DFT results

HSE06 hybrid DFT gives monoclinic AlGaCuPN4 (No. 7) a calculated Eg^dir of 3.65 eV and a calculated band gap with SOC of 3.38 eV.